## rhombohedral Ga₅In₂As₆Sb [R3m, rhombohedral], neutral interstitial oxygen atom (Oᵢ), 42-atom supercell, elemental reference states
MS-PBEl results
remark: doubtful: it includes the strain energy of another functional's geometry
formation enthalpy: -0.72 eV